DFT results

amorphous In-Ga-Zn oxide (In:Ga:Zn = 1:3:6), O atom (bonded to 4 Zn; 3.64 Å from the defect) at an O vacancy holding one H (charge +1; as H on metal; the missing O was bonded to 1 Ga and 3 Zn; nearest metals Zn at 1.6 Å, Ga at 2.3 Å, Zn at 2.5 Å, Ga at 3.0 Å and Zn at 3.2 Å) by HSE06 on r²SCAN geometries (remark: such values missed their lab check; a learned potential made the glass) => quadrupole coupling C_Q of ¹⁷O 1.99 MHz
hexagonal La2O3, oxygen-zirconium pair (O_i–Zr_La), lowest-energy configuration for each charge state by r²SCAN (remark: the supercell may bias an open shell's anisotropy; not checked against measurements) => lowest principal value of the elastic dipole (positive if it expands the crystal) (charge +2, Fermi level at the valence band top) -3.0 eV, middle principal value of the elastic dipole (positive if it expands the crystal) (charge +2, Fermi level at the valence band top) 1.4 eV, highest principal value of the elastic dipole (positive if it expands the crystal) (charge +2, Fermi level at the valence band top) 8.3 eV
Be/Hf co-doped rocksalt AlN with 8.33% Be and 8.33% Hf on the cation sites, zero pressure, one Al40Be4Hf4N48 SQS by r²SCAN (remark: not checked against measurements) => lattice constant a 4.096 Å
zincblende GaAs (No. 216), silver at an interstitial site (Ag_i), charge +1, atom: Ag with 4 Ga at 2.62 Å and 6 As at 2.88 Å, part of the defect by r²SCAN ΔSCF (remark: such values missed their lab check, which had only other elements; one k-point can split like atoms by about 0.3 eV) => core-level Ag 3d binding-energy shift (relative to Ag on Ga's site at charge -2) 2.20 eV, initial-state part of the Ag 3d shift (relative to Ag on Ga's site at charge -2) 1.90 eV, final-state (screening) part of the Ag 3d shift (relative to Ag on Ga's site at charge -2) 0.30 eV
Ru diffusion in bulk Cu by GGA-PBEsol (remark: the same calculation in r2SCAN missed its lab check) => energy of the substitutional Ru above the most stable state of Ru there 0.00 eV, energy of the pair of substitutional Ru and a vacancy on Cu sites above the most stable state of Ru there 1.23 eV
ZnInGaO4 (No. 160), boron at an interstitial site (B_i), ordered host, 1×10²⁰ defects per cm³ in charge state +3, excluding free-carrier scattering by r²SCAN + T-matrix and Boltzmann transport (remark: this method missed its lab check on dopants that give free carriers; the defect's scattering is probably a little low; the real, disordered material conducts heat much less well) => mean phonon-defect scattering rate (0.5 THz) 0.21 ns⁻¹, mean phonon-defect scattering rate (1 THz) 4.8 ns⁻¹, mean phonon-defect scattering rate (1.5 THz) 53 ns⁻¹, mean phonon-defect scattering rate (2 THz) 190 ns⁻¹, mean phonon-defect scattering rate (3 THz) 120 ns⁻¹, mean phonon-defect scattering rate (4 THz) 140 ns⁻¹
Li/Y co-doped rocksalt ZnO with 16.7% Li and 16.7% Y on the cation sites, zero pressure, one Zn32Li8Y8O48 SQS by r²SCAN+rVV10 (remark: not checked against measurements) => lattice constant a 4.355 Å
parallel-plate capacitor of wurtzite-type Al0.67Sc0.33N(0001) with both Pt(111) plates grounded, 8 cation planes thick, ordered alloy (minority cations in zigzag chains), epitaxially strained fcc Pt, ideally abrupt interfaces, single polar domain, W as the top electrode's first atomic plane, P down, away from the top interface by RPBE on r²SCAN+rVV10 geometries (remark: not checked against measurements) => out-of-plane electric field in the film (negative if it opposes the polarization) 8.4 MV/cm
non-crystalline In-Zn oxide of metal composition In:Zn = 5:1, O atom (bonded to 4 In at 2.22 to 2.62 Å), defect-free, melt-quenched sample 7 by r²SCAN with semicore states (remark: such values missed their lab check; a learned potential made the glass; the sign means little, as η is near 1) => quadrupole coupling C_Q of ¹⁷O -1.65 MHz
AuAl2 (No. 225), freestanding 1.73-nm-thick (111)-oriented thin film, 15 atomic layers, Al termination top and bottom, bulk-truncated d12(Al–Au) = 0.87 Å by PBEsol on rescaled r²SCAN geometries (remark: not checked against measurements) => excess energy over the bulk crystal (0 K) 0.157 eV/atom, excess energy per nominal surface area (0 K) 1.21 J/m²
zircon-type HfSiO4, nitrogen on the oxygen site (N_O), total spin moment of 0 μB in the +5 charge state and 1 μB in the +4 charge state, with a metastable structure in the +4 charge state by HSE (remark: it has rearranged away from the named sites; the same atoms are lower as another defect; a lower electronic state was found; an unsure charge correction; such energies were too low in their lab check) => vertical emission energy if radiative (electron capture at charge +5) 4.65 eV, vertical photoionization energy (hole release from charge +5) 2.59 eV
two α-In2Se3-type In2S3 layers, the upper one fourfold side down and the lower one fourfold side up, sliding from AcBbA BcCaB to AcBbA CaAbC stacking, εxx = εyy = +4%, atomic planes listed from the bottom, A/B/C for anions and a/b/c for cations by LDA (remark: not checked against measurements) => energy of a shear domain wall (Frenkel-Kontorova model) 0.806 eV/nm, energy of a tensile domain wall (Frenkel-Kontorova model) 1.426 eV/nm, width of a tensile domain wall (Frenkel-Kontorova model) 4.80 nm
hydroxylated α-Al2O3(0001) surface with 15.3 bridging OH groups per nm², band of the Al-O stretch of OH bonded to two Al (3 modes per cell) at the reacting site after the step O-SiMe3* + Al2Me6 → O-Al2Me5* + SiMe4 (earlier: SiMe3(NMe2) binds at O-H and loses NMe2 as HNMe2), in-plane cell area of 1.4 nm² by GGA-PBEsol (remark: such values missed their lab check in r2SCAN+rVV10; the product may have lower forms; less sure, as it couples to atoms that were held) => harmonic wavenumber (intensity-weighted mean) 657 cm-1
anatase TiO2 with 1 B for Ti and 1 F for O in 16 formula units, lowest arrangement found, stress-free, space group P1 by GGA-PBEsol (remark: not checked against measurements) => computed band gap 2.2 eV
bare Pt(111), Cl atom (in Cl3Si; bonded to Si, and to Pt of the surface) of reacted SiHCl3 (split into Cl3Si (on Pt) and H (on Pt)), coverage 0.94 per nm² by r²SCAN ΔSCF on r²SCAN+rVV10 geometries (remark: its lab check passed, but had no case like this; other products may be lower) => core-level Cl 2p3/2 binding energy (from the Fermi level, calibrated to one measured line) 198.65 eV
freestanding HfO2 membrane with (100) faces and 6 cation layers, derived from the polar oIII polymorph (Pca2_1), polar axis along c, 1×2 supercell, clean surfaces, 2 In substituting for Hf in the outermost cation layer, 1 O vacancy, both per 51 Å² supercell by one-shot HSE06 on r²SCAN+rVV10 orbitals and geometries (remark: not checked against measurements; the doped film is only metastable) => solution energy (taking up bixbyite In2O3 and giving off monoclinic HfO2) 0.165 eV per In
4H-SiC, fluorine-boron pair (F_i–B_C), 4H polytype, charge -1, spin 1/2, on the quasi-cubic site of C, about Cs symmetry, nucleus: Si with 1 F at 1.88 Å, 3 C at 1.88 to 1.94 Å and 1 B at 2.03 Å, 2.03 Å from the atom with the most spin, mean of 2 alike by HSE (remark: this charge is never the stable one) => net spin on the atom (in its Voronoi cell) 0.061 electrons, net s spin on the atom (in its PAW sphere) 0.007 electrons, net p spin on the atom (in its PAW sphere) 0.034 electrons, net d spin on the atom (in its PAW sphere) 0.006 electrons
bare (-111) surface of monoclinic HfO2, band of the Hf-N stretch of N bonded to two C and Hf (mixed with the torsion of CH3 bonded to N; one mode per cell) at the reacting site after the step SiMe2(NMe2)2 → SiMe2(NMe2)* + NMe2*, in-plane cell area of 1.3 nm² by r²SCAN+rVV10 (remark: not checked against measurements; the product may have lower forms; less sure, as it couples to atoms that were held) => infrared intensity (per cell, field normal to the surface) 3.7 km/mol
LiF(100) surface, ligand transfer F* + CH3COOH → CH3COO* + HF, which hands CH3COO to a top Li atom (originally bonded to 5 F), surface area of 1.18 nm² per cell by r²SCAN+rVV10 (remark: the ligand ends on another atom) => zero-point correction to the reaction energy (from the separated reactants to the separated products) -0.07 eV
the aqueous cleavage of the Si-Si bond of SiH2-Si on an edge of a ten-atom cage cut from silicon and capped with H, as on a (100) face (a cluster model of silicon) by HF, 3 further explicit waters, etchant at 1 mol/L, associative path by ωB97M-V/SMD//B3LYP-D4 (remark: this method missed its lab check; in ωB97M-V/SMD it lies below a neighboring minimum, so is no barrier from that side) => Gibbs energy of the first transition state relative to the separated reactants (Si-F forms and 2 H transfers, 25 °C) 75.0 kJ/mol, Gibbs energy of the third transition state relative to the separated reactants (H transfer, 25 °C) 90.2 kJ/mol
fluorinated anatase TiO2(001), with 4.7 terminal F per nm², after adsorbing 3.1 HF per nm², removal of one surface atom as TiF4(g), 1.28 nm² cell by rev-vdW-DF2//r²SCAN+rVV10 (remark: not checked against measurements; a rebuilt layer, which a real surface needn't reach; an upper bound) => removal energy (at the easiest site found, with any ligands taken from the surface) 2.66 eV
an O vacancy with added F near the interface of amorphous Al2O3 on β-Ga2O3(-201), 0.7 Å into the amorphous Al2O3 from interface 2 by r²SCAN (remark: one site in one model; a lower structure may be missing; not checked against measurements) => passivation reaction energy (negative if exothermic) exchanging atoms with F2 molecules (Fermi level at mid-gap of β-Ga2O3) -4.27 eV, passivation reaction energy (negative if exothermic) from HF, releasing 1/2 H2 (Fermi level at mid-gap of β-Ga2O3) -1.45 eV
bare W(110), ordered monolayer of the carboxylic acid C12H24O3 (R-COOH → RCOO* + ½ H2, R = 11-hydroxyundecyl) by BEEF-vdW on rev-vdW-DF2 geometries (remark: not checked against measurements; a small difference, which magnifies errors; at one density or more, a carboxylate has bent over, and binds through its carbon too) => reaction energy per added molecule (on going from 4.04 to 4.72 per nm², negative if favourable) -2.0 eV
zincblende ZnTe, silver at an interstitial site (Ag_i) by DD-RSH-CAM (remark: the guest may have taken a host atom's site) => distance from the Ag atom to its nearest neighbour, Te (charge -1) 2.65 Å